Computed values

Crystal & Symmetry & System & Functional & Remark & γ_surf [J m⁻²] \\
\hline
Pt₂Mg₅Ba & Immm, no. 71 & (010) face, 12.2 Å film & LDA & doubtful: it includes the strain energy of another functional's geometry & 0.83 \\
Zn₂AgBO₄ & I4̄2m, no. 121 & (100) face, 11.8 Å film & PBEsol & - & 1.45 \\
In₃ScY₂Se₆ & C2/m, no. 12 & (010) face, 12.0 Å film & HSE06 & - & 0.59 \\
Mn2ZnC & R-3m & (11-20) surface, 5.6 Å film & HSE06 & doubtful: it includes the strain energy of another functional's geometry & 1.92 \\
Co4InO8 & F-43m & (001) surface, 4.1 Å film & HSE06 & doubtful: it includes the strain energy of another functional's geometry & 0.63 \\
BiNbZr₂ & P4/mmm, no. 123 & (110) face, 10.4 Å film & PBEsol & - & 1.36 \\
HgKS & C2/m, no. 12 & (001) face, 21.3 Å film & PBEsol & - & 0.17 \\
RhIrW₂ & P4/mmm, no. 123 & (110) face, 7.7 Å film & PET-OMat-S (machine-learned potential) & - & 3.11 \\
RhZnLaGe₂ & I4̄m2, no. 119 & (100) face, 6.2 Å film & HSE06 & doubtful: it includes the strain energy of another functional's geometry & 1.33 \\
PdS & P42/mmc & (101) surface, 9.1 Å film & LDA & doubtful: it includes the strain energy of another functional's geometry & 0.86 \\
GaAl3As2Sb2 & P3m1 & (11-20) surface, 6.3 Å film & LDA & doubtful: it includes the strain energy of another functional's geometry & 0.71 \\
Al₂PtBa & R3m, no. 160 & (112̄0) face, 4.4 Å film & optB88-vdW & doubtful: it includes the strain energy of another functional's geometry & 0.93 \\
Ti2V2C3 & C2/m & (010) surface, 4.5 Å film & HISS & doubtful: it includes the strain energy of another functional's geometry & 3.72 \\
LaRhNP & P4/nmm & (100) surface, 7.8 Å film & PBEsol & - & 1.53 \\
Ba2ZnNAs & P21/m & (010) surface, 4.1 Å film & PBEsol & - & 0.55 \\
Al₂In₃Sb₅ & Imm2, no. 44 & (100) face, 4.5 Å film & r2SCAN & - & 0.43 \\
Ag₂YLa & Fm3̄m, no. 225 & (110) face, 10.4 Å film & PBEsol & - & 0.94 \\
Rh₃Ru & I4/mmm, no. 139 & (100) face, 5.7 Å film & HSE06 & doubtful: it includes the strain energy of another functional's geometry & 2.89 \\
ZrIr2Zn & Fm-3m & (110) surface, 4.4 Å film & PET-OMat-S (machine-learned potential) & - & 1.69 \\
SrLaIr2Ge4 & Amm2 & (010) surface, 8.8 Å film & r2SCAN & - & 1.18 \\
Pt₂Hf & I4/mmm, no. 139 & (001) face, 13.0 Å film & r2SCAN & - & 1.78 \\
Ca3Pd2 & P4/mbm & (100) surface, 15.4 Å film & r2SCAN & - & 0.82 \\
SnIn₂Pd₂RhY₃ & Amm2, no. 38 & (010) face, 19.7 Å film & r2SCAN & - & 1.41 \\
SrYGa4 & I-4m2 & (100) surface, 6.3 Å film & r2SCAN & - & 1.10 \\